Computed values

We ran optB88-vdW//r²SCAN+rVV10 on the reaction Ru(PhEt)(Et-chd) → Ru(PhEt)* + Et-chd* (Ru(PhEt)(Et-chd) = (1-ethyl-1,4-cyclohexadiene)(ethylbenzene)ruthenium) on bare TiN(100) (1.16 nm² cell) (remark: r2SCAN+rVV10 missed its lab check on barriers; a lower path may exist; a lower, reacted state exists; crowded by its periodic images; other bonds change too; the saddle may be that of another motion) and found that its Ea from the adsorbed state is 1.29 eV.
We ran HSE06 on r²SCAN geometries on an extra Mg atom in amorphous Si3N4 (charge +2, Fermi level at mid-gap, mean over cells' lowest sites) (remark: not checked against measurements; a learned potential made the glass; the guest binds to a flaw of the glass in some cells) and found that its insertion energy relative to an isolated Mg atom is -2.12 eV.
We ran ωB97M-V//PBE0-D3(BJ) on the gas-phase reaction Si2Cl6 + NH3 → Si(SiCl3)Cl2(NH2) + HCl (remark: not checked against measurements; the barrier from the reactants' complex may be much higher) and found that its HTS − ΣH(separated reactants) at 298 K, one step is 40.4 kJ/mol, its ΔG‡ (298 K, 1 bar), one step, relative to separated reactants is 84 kJ/mol, its ΔG‡ (500 K, 1 bar), one step, relative to separated reactants is 115 kJ/mol and its ΔG‡ (700 K, 1 bar), one step, relative to separated reactants is 144 kJ/mol.
We ran r2SCAN on an O atom (bonded to 1 In, 1 Ga and 1 Zn; 3.92 Å from the defect) at interstitial H (charge -1; as H on metal; nearest metals Zn at 1.8 Å, In at 1.9 Å, In at 2.8 Å, Ga at 2.8 Å and In at 3.1 Å) in low-density non-crystalline InGaZnO4 (mass density 5.24 g/cm³) (remark: not checked against measurements; a learned potential made the glass; usually not the lowest form at this charge; without the cell's charged background, about 0.2 eV higher per unit of positive charge; with the core hole its sign may differ) and found that its O 1s XPS binding energy shift (initial-state approximation) referenced to the mean of all O sites in the defect-free film is -1.06 eV and its O 1s binding energy shift in the initial-state approximation, relative to the same atom without the defect is 0.12 eV.
When a C atom (in C2H6NSi; bonded to 3 H and N; one of 2 alike) of reacted SiH3(NMe2) (split into C2H6NSi (on Rh) and 3 × H (on Rh)) on bare Rh(111) surface (adsorbed at an areal density of 1.01/nm²) is calculated with RPBE ΔSCF on r²SCAN+rVV10 geometries (remark: its lab check passed, but had no case like this; other products may be lower; the hole is probably overscreened in this small cell; a charge-transfer final state, so the main line may lie higher), the binding energy Eb of the carbon 1s level with respect to the Fermi energy after calibration to one experimental line is 285.86 eV.
We ran PBEsol on the band of the Hf-O stretch of O bonded to Ge and Hf (mixed with the Ge-O stretch of O bonded to Ge and Hf; one mode per cell) at the reacting site after the step O-H* + HfCl4 → O-HfCl3* + HCl on Ge(100)-(2×1) with coadsorbed OH and H (one pair per dimer, all OH along one edge of the dimer row) (in-plane cell area of 1.3 nm²) (remark: not checked against measurements; the product may have lower forms) and found that its absolute IR intensity A per cell (E-field perpendicular to the surface) is 120 km/mol.
When the reaction O-H* + Ru(EtCp)2 → O-Ru(EtCp)* + EtCpH (Ru(EtCp)2 = bis(ethylcyclopentadienyl)ruthenium) at a full inhibitor layer of acetic acid (bound by AcOH + OH* → C2H3O2* + H2O; 3.4 per nm²), less one molecule per cell, on native oxide of tungsten, modeled as amorphous WO3 with 4.1 OH per nm² (lateral cell area 1.46 nm², under 10 Pa of gas) is calculated with transition-state theory on optB88-vdW//r²SCAN+rVV10 (remark: not checked against measurements; from a constrained structure, not a true saddle; one patch of a glass that a learned potential made; with estimated vibrations), the common logarithm of the rate coefficient for the reverse process (per second) at 250 °C is 11.0 and the log10 of the reaction probability per surface collision at 250 °C is -7.4.
When the reaction In* + 3 HCl(g) + N2H4(g) → In vacancy holding 3 H + InCl3(N2H4)(g) at a top In atom (originally bonded to 5 O) on clean In2O3(111), bixbyite (D5_3) structure (surface area of 1.78 nm² per cell) is calculated with ωB97M-V//r²SCAN+rVV10 (remark: not checked against measurements; the last uptake includes an O atom's return to its site), the overall reaction energy, normalised to the number of atoms removed is -2.67 eV.
When the O interstitial in HfN (hafnium(III) nitride) (Fm-3m) (energetically preferred site, O with 4 Hf and 4 N neighbors, referenced to O2 gas) is calculated with PBEsol on rescaled r²SCAN geometries (remark: not checked against measurements), the energy of solution ΔE_sol (ZPE not included) is -0.33 eV and the solution energy E_sol with r²SCAN ZPE is -0.25 eV.
We ran harmonic transition-state theory on RPBE//rev-vdW-DF2 on the elementary step *SiI2OC(CH3)(CHC(CH3)(O)) → *acac + *SiI2 over IrSi(011) (Si-terminated, cell with b < a < c) (acac: acetylacetonate) and found that its log10 kf(200 °C) in s⁻¹ is 6.1, its log10 kf(300 °C) in s⁻¹ is 7.6, its log10 kf(400 °C) in s⁻¹ is 8.7 and its log10 kb (s⁻¹ per site, unit coverages) at 300 °C is 7.6.
When SiGe (F-43m) with Sb on 3.12% of the Si sites (7.3×10²⁰ cm⁻³) (ordered alloy, periodic array of neutral dopants, at the undoped r2SCAN lattice, no spin-orbit coupling) is calculated with HSE06 on r²SCAN geometries (remark: not checked against measurements), the number of free electrons donated by each dopant atom is 1 and the calculated EC − EV of the undoped host is 1.091 eV.
We ran r2SCAN on wurtzite GaN alloyed with Sc at 16.7% of cation sites, with Sc filling contiguous (0001) planes in turn (Ga40Sc8N48 supercell, cell shape and volume relaxed to zero stress) (remark: not checked against measurements) and found that its low-frequency dielectric constant for E ⊥ c, clamped cell is 10.37 and its static relative permittivity εr along c at constant strain is 11.23.
When the reaction Mo(N(CH3)2)4(g) + 4 HI(g) → Mo(s) + 2 CH3NCH2(g) + 4 CH3I(g) + 2 NH3(g) is calculated with optB88-vdW//rev-vdW-DF2 (remark: this method missed its lab check, putting depositions too far uphill), the reaction energy (electronic) is -0.21 eV, the ΔrG at 200 °C, pi = 1 bar for every gas is -2.50 eV, the ΔrG at 300 °C, pi = 1 bar for every gas is -3.00 eV and the ΔrG at 400 °C, pi = 1 bar for every gas is -3.49 eV.
We ran LAK + Landauer transport on the asymmetric (-7 7 -2)/(-5 5 -6) interface between θ-CuAl2 grains misoriented by 33° (remark: the same calculation in r2SCAN missed its lab check on pure metals' clean boundaries; may depend on the cell's size) and found that its area-specific resistance is 1.47 fΩ m², its mean electron reflectivity seen from the (-7 7 -2) grain is 57.0 %, its mean electron reflectivity seen from the (-5 5 -6) grain is 58.6 % and its Landauer conductance per unit area is 0.3943 ×10¹⁵ S/m².
We ran HSE06 ΔSCF on r²SCAN+rVV10 geometries on a C atom (in C5H6F3O2; bonded to 3 H and C) of reacted trifluoroacetylacetone (enol) (turned into C5H6F3O2 (with H from the slab, on Si)) on Si(100)-(2×1), with one H on each dimer atom (coverage 0.85 per nm²) (remark: not checked against measurements; other products may be lower) and found that its core-level C 1s binding-energy shift (relative to C bonded to 3 H and C in gaseous Htfac) is -1.77 eV.
We ran HSE06 on As on the Hf site in monoclinic hafnium dioxide (total spin moment of 1 μB in the 0 charge state and 0 μB in the -1 charge state) (remark: one charge is never the lowest (negative U); such barriers missed their lab check, and real ones can be far lower) and found that its classical electron trapping barrier from configuration-coordinate potential energy curves, defect charge 0 before capture is 1.25 eV and its electron capture barrier from Marcus theory (initial charge state 0) is 1.68 eV.
When O_i defect in amorphous In-Ga-Zn oxide, cation ratio In:Ga:Zn = 1:1:2 (charge -1, with O bonded to Ga at 1.91 Å, Ga at 1.93 Å, Zn at 2.02 Å, Zn at 2.02 Å) is calculated with r2SCAN (remark: a learned potential made the glass), the Bader charge on that O atom is -1.31 e.
We ran HSE06 (partly with r²SCAN force constants) + T-matrix and Boltzmann transport on Se on N's site in β-Si3N4 (P63/m) (2c (on the threefold axis) N site, charge +1, no free-carrier scattering, averaged over directions) (remark: the same calculation in r2SCAN missed its lab check on dopants that give free carriers; the defect's scattering is probably a little low; this method makes the pure crystal's conductivity far too high; a defect's relative effect may be much too large) and found that its threshold defect concentration (10% decrease in lattice thermal conductivity κ_lat, 300 K) is 3.6e+18 per cm³ and its threshold defect concentration (50% decrease in lattice thermal conductivity κ_lat, 300 K) is 6.4e+19 per cm³.
When N segregated to the coincidence interface between Rh(111) and TiN(001) (areal solute density 1/1.00 nm⁻², commensurate 16:11 surface cells, θ = 4.3°, ε(TiN) = 2.4%, -0.8%) is calculated with RPBE (remark: the same calculation in r2SCAN missed its lab check; an idealized interface, with no sites tried inside the TiN), the effect of solute on work of separation, per solute atom, Rice-Wang (positive = cohesion-enhancing, negative = embrittling), Rh-side fracture surface carrying the solute is -1.25 eV.
When the aqueous equilibrium [B(OH)4]⁻ + C3H4O4 ⇌ [B(C3H2O4)(OH)2]⁻ + 2 H2O (ligand, in any protonation state: malonate) is calculated with r²SCAN-D4/SMD//B3LYP-D4 with 12 explicit outer waters (remark: not checked against measurements, and ωB97M-V/SMD's mean absolute error on binding constants is 1.8 log units), the log K at 25 °C is 6.1.
When the gas-phase reaction WCl5(OH) → WCl4(OH) + Cl is calculated with PBE0-D3(BJ), the interatomic distance from tungsten to the chlorine atom of the leaving ligand in the reactant is 2.328 Å, the overall Wiberg-Mayer bond order between the leaving ligand and the rest of the complex is 0.83, the relaxed bond force constant k_relaxed for the bond that dissociates is 173 N/m, the QTAIM charge of the leaving ligand in the reactant is -0.50 e and the vertical electronic dissociation energy (unrelaxed fragments) is 316 kJ/mol.
We ran r²SCAN-D4//ωB97X-D3(BJ) on the gas-phase dissociative ionization e⁻ + Ca(OH)2 → Ca(OH)⁺ + OH + 2 e⁻ (remark: not checked against measurements) and found that its thermodynamic threshold (T = 0 K) is 9.90 eV.
We ran ωB97M-V/C-PCM//B3LYP-D4 on the aqueous cleavage of the Si-O bond of SiF3-OSi(CH3)3 (a cluster model of a silylated oxide or low-k film) by acid hydrolysis with H3O⁺ (with 3 extra explicit water molecules and 1 M etchant, via an associative route) (remark: this method missed its lab check; no saddle was found, so a constrained structure stands in for it) and found that its free energy of the Si–O bond-forming transition state TS1 relative to the isolated reactants at 25 °C is 77.6 kJ/mol.
We ran r²SCAN ΔSCF on r²SCAN+rVV10 geometries on a Cl atom (in AlCl; bonded to Al) of reacted AlCl3 (split into AlCl (on W) and 2 × Cl (on W)) on bare W(110) surface (adsorbed at an areal density of 0.88/nm²) (remark: not checked against measurements; other products may be lower) and found that its initial-state contribution to the Cl 2p3/2 core-level shift relative to Cl bonded to Al in gas-phase AlCl3, with the work function of the adsorbate-free surface added is -0.64 eV.